Computed values

## wurtzite HgTe, initial space group Cmc21
r2SCAN+rVV10 results
ΔHf: -0.1 eV/atom
lab value: HgTe (cubic, F-43m): formation enthalpy = -32.2 kJ/mol, or -0.167 eV/atom (298 K)

## Zr2Nb3CN4 (space group Immm, No. 71)
PBEsol results
ΔHf: -1.3 eV/atom

## SbFeO2S (space group Pmm2, No. 25)
optB88-vdW results
remark: doubtful: it includes the strain energy of another functional's geometry
ΔHf: -0.8 eV/atom

## Ag5AuSn2 (space group Pmm2, No. 25)
rSCAN results
remark: doubtful: it includes the strain energy of another functional's geometry
ΔHf: 0.0 eV/atom